Simulation summary

According to r²SCAN, the recoil ejection of Cl from the surface of clean Mo(100) + 1.3 Cl/nm² (Cl knocked outward at 0° to the surface normal, no atom higher, 2 Cl-Mo bonds to the substrate, 0.79 nm² supercell at 0 K) has a mean chlorine-molybdenum bond length to the surface before the kick of 2.50 Å, a net atomic charge from Bader analysis of the Cl atom about to be kicked of -0.62 e and a mean partial charge from Bader analysis on the molybdenum attached to it before momentum transfer of 0.19 e.